Computed values

PBEsol+D3(BJ) run on Ga2Al3Sb5 (I-4m2) finished: volume = 28.5 A^3/atom
PET-OMat-S+D3(BJ) (machine-learned potential) run on InGa2AlP4 (I-4) finished: volume = 21.4 A^3/atom
HSE06 hybrid DFT run on MgIn3Ga2O8 (Imm2) finished: volume = 12.3 A^3/atom
MACE-MPA-0+D3(BJ) (machine-learned potential) run on AlSbSe3 (C2/m) finished: volume = 26.9 A^3/atom
DFT (PBEsol) run on Ba2CuAg (R3m, No. 160) finished: volume = 36.5 A^3/atom
DFT (PBEsol) run on Be2PN3 (Cmc2_1, No. 36), uniaxially strained by +0.75% along [001] finished: volume = 7.8 A^3/atom
DFT-LDA run on LiOsF6 (R-3, No. 148) (remark: doubtful: it relaxed to a cell whose proportions differ from the given one's by over 8%) finished: volume = 11.1 A^3/atom
SG4 run on BaMg4GeSi2 (P4/mmm, No. 123) finished: volume = 22.4 A^3/atom